First-principles data

At the r2SCAN meta-GGA level, an In atom (bonded to 6 O; 3.69 Å from the defect) at an O vacancy (charge +2; the missing O was bonded to 1 In and 2 Ga; nearest metals Ga at 1.9 Å, In at 2.0 Å, Ga at 2.2 Å, In at 2.9 Å and Ga at 3.6 Å) in amorphous In-Ga-Zn oxide (In:Ga:Zn = 2:3:1) (remark: not checked against measurements; a learned potential made the glass; includes a lasting rearrangement of the glass; without the cell's charged background, about 0.2 eV higher per unit of positive charge; with the core hole its sign may differ) shows an initial-state contribution to the In 1s binding energy shift from the average over In atoms in the defect-free film of -0.15 eV and an initial-state In 1s core-level shift (CLS) from the same atom's binding energy in the pristine structure of 0.14 eV.

According to r2SCAN meta-GGA, an In atom (bonded to 5 O; to 6 O without the defect; 2.59 Å from the defect) at an O vacancy (charge 0; the missing O was bonded to 3 In and 1 Ga; nearest metals Ga at 1.6 Å, In at 2.1 Å, In at 2.6 Å, In at 2.6 Å and Ga at 3.6 Å) in amorphous In-Ga oxide (In:Ga = 1:1) (remark: not checked against measurements; a learned potential made the glass; with the core hole its sign may differ) has an initial-state contribution to the In 1s binding energy shift from the average over In atoms in the defect-free film of 0.49 eV and an initial-state In 1s core-level shift (CLS) from the same atom's binding energy in the pristine structure of 0.26 eV.

According to r2SCAN meta-GGA, an In atom (bonded to 6 O; 3.63 Å from the defect) at an O vacancy with one H 2.4 Å away (charge -1; as H on metal; the missing O was bonded to 3 Ga; the metals nearest to the vacant site are Ga at 1.4 Å, Zn at 2.0 Å, Ga at 2.3 Å, Zn at 3.0 Å and Ga at 3.2 Å) in a-InGaZnO (In:Ga:Zn = 1:2:1) (remark: not checked against measurements; a learned potential made the glass; metals trap two of the electrons, and in HSE06 such forms are almost never as stable as charge +1; without the cell's charged background, about 0.2 eV higher per unit of positive charge; with the core hole its sign may differ) has an initial-state contribution to the In 1s binding energy shift from the average over In atoms in the defect-free film of 0.19 eV and an initial-state In 1s core-level shift (CLS) from the same atom's binding energy in the pristine structure of 0.07 eV.

At the r2SCAN meta-GGA level, an In atom (bonded to 6 O; 2.63 Å from the defect) at interstitial H (charge -1; as a hydroxyl; nearest metals In at 2.6 Å, In at 2.6 Å, In at 2.7 Å, In at 2.8 Å and In at 3.1 Å) in a-InGaZnO (In:Ga:Zn = 10:1:1) (remark: not checked against measurements; a learned potential made the glass; it may ionize in a larger cell; metals trap two of the electrons, and in HSE06 such forms are almost never as stable as charge +1; without the cell's charged background, about 0.2 eV higher per unit of positive charge; with the core hole its sign may differ) shows an initial-state contribution to the In 1s binding energy shift from the average over In atoms in the defect-free film of 0.19 eV and an initial-state In 1s core-level shift (CLS) from the same atom's binding energy in the pristine structure of 0.14 eV.